At the HSE level, a titanium atom occupying a vanadium lattice site in ZrVGe (I4/mmm, No. 139) (1 in 10) (remark: doubtful: it includes the strain energy of another functional's geometry) shows a ΔE_sub of -0.17 eV.
According to GGA-PBEsol, the (110) YRhPdIn surface (F-43m, No. 216) (4.7 Å film) has a computed band gap of 0.00 eV.
According to HSE, the (100) In2BiO5 surface (C2/c, No. 15) (10.3 Å film) (remark: doubtful: it includes the strain energy of another functional's geometry) has a surface energy σ of 1.11 J m-2.
At the r²SCAN level, the (11-20) surface of InAl2 (P-3m1) (4.5 Å film) shows a computed band gap of 0.00 eV.
At the mBEEF level, a (100) surface slab of MgNi2Si2 (about 11 Å thick (on the ordered crystal's own axes)) shows a WF of 4.76 eV.
At the r²SCAN level, ZrTi4Ir (C2/m) shows an average volume per atom of 17.3 Å³/atom.
According to r2SCAN+D3(BJ)-ATM, Ti2SiN (P63/mmc) has a N(E) within ~0.4 eV of E_F of 0.391 states/eV per atom.
According to r²SCAN, the (10-10) surface of Sc3PtGa2Al3 (P-62m) (17.3 Å film) has a N(E) within ~0.2 eV of E_F of 0.436 states/eV per atom.
According to r2SCAN+D3(BJ), a chlorine atom occupying a bromine lattice site in ZrSe2Br2 (C2/m, No. 12) (1 in 12) has a computed largest energy gap near the Fermi level of 1.374 eV and a computed energy gap between occupied and unoccupied states of 1.374 eV.
According to SevenNet-0 (machine-learned potential), MgLa2Y (P4mm, No. 99) has a bulk modulus B of 32 GPa.
At the HSE level, Re substituting for Pb in PbO (P4/nmm) (1 in 16) shows a total magnetization of the cell of 3 μ_B and a maximum spin magnetic moment on a single atom of 1.352 μ_B.
According to HISS, the (110) NbWMo2 surface (F-43m, No. 216) (6.7 Å film) has a computed band gap of 0.00 eV.
At the r²SCAN level, KRbLiHgF6 (F-43m, No. 216) shows an average volume per atom of 14.8 Å³/atom.
At the r²SCAN level, the (110) Co2ZnSi surface (Fm-3m, No. 225) (5.9 Å film) shows a surface energy σ of 1.90 J m-2.
According to SevenNet-l3i5 (machine-learned potential), SrCu2As2 (P4/nmm, No. 129) has an average volume per atom of 19.1 Å³/atom.
At the rev-vdW-DF2 level, Hf substituting for Ti (site 1 of 2) in SrTi4O8 (R-3m) (1 in 8) shows a N(E) within ~0.4 eV of E_F of 0.635 states/eV per atom.